Calculations on the O_i defect in GaAgTeSe (I212121, No. 24) with the study of a defect (r2SCAN+rVV10, against HSE06's band edges) yield a defect formation energy at mid-gap under the most favorable growth conditions of 1.80 eV and an interstitial formation energy at mid-gap (elemental reference) of -1.06 eV.